First-principles data

| Crystal | Functional | Remark | Result |
|---|---|---|---|
| InTaO$_4$ (110)/cubic CdS (110) stack | r2SCAN+rVV10 | - | work of separation 0.516 J/m²; shortest distance across 2.29 Å; interface dipole -0.0517 eV |
| Fm-3m VN(100) on P4/mmm BaNb4O6(001) | r2SCAN+rVV10 | - | work of separation 2.36 J/m²; shortest distance across 2.13 Å; contact potential 0.565 eV |
| Os (0001)/HfB$_2$ (0001) stack | r2SCAN+rVV10 | - | work of separation 5.86 J/m²; shortest distance across 2.65 Å; contact potential 0.663 eV |
| YN (100)/ScN (100) stack | r2SCAN+rVV10 | - | work of separation 0.797 J/m²; shortest distance across 2.44 Å; interface dipole -0.0798 eV |
| YP (100)/ScS (100) stack | r2SCAN+rVV10 | - | work of separation 0.810 J/m²; shortest distance across 2.89 Å; contact potential 1.38 eV |
| AlF$_3$ (01-12)/cubic HfO$_2$ (110) stack | r2SCAN+rVV10 | - | work of separation 0.589 J/m²; shortest distance across 2.19 Å; interface dipole -0.789 eV |
| Tm (10-11)/ScPtSb (110) stack | r2SCAN+rVV10 | this method failed a lab check: work of separation | work of separation 2.51 J/m² |
| Zr (0001)/HfS$_2$ (0001) stack | r2SCAN+rVV10 | this method failed a lab check: work of separation | work of separation 2.02 J/m² |